DFT results

Ti2TaGe (P4/mmm) by DFT (PBEsol) => volume 16 Å³/atom